Calculations on RbMnF4·H2O(11-1) (C2/c) (top layer H, then Rb, from the bulk band edges) with r²SCAN+U yield an ionization energy of 5.49 eV. Calculations on Sr4As2O(001) (I4/mmm) (top layer Sr, then As, from the bulk band edges) with HSE06 hybrid DFT yield an ionization energy of 3.71 eV. With r2SCAN meta-GGA, we obtain for the (010) surface of RuSbTe (P21) (ending in Te over Ru, from the bulk band edges) an ionization energy of 5.00 eV. With r²SCAN+rVV10, we obtain for Sr5Al2As6(110) (Pbam) (top layer a half layer of Sr, then As, from the bulk band edges) an ionization energy of 2.72 eV.